DFT results

Al10Si2O19 (Pm) was studied in DFT-r2SCAN, where its energy above the convex hull equals 88 meV per atom, its E_coh per atom equals 6.37 eV per atom and its mass density equals 3.03 g/cm3. In experiments on Al5SiO9.5 (alloy, mullite, Pbam), the density is 3.1 g/cm³ (single crystal, 298 K). Within DFT-r2SCAN, ScYN2 (No. 123) is found to have a nearest-neighbour bond length d(Sc–N) of 2.35 Å and a nearest-neighbour bond length d(Y–N) of 2.35 Å.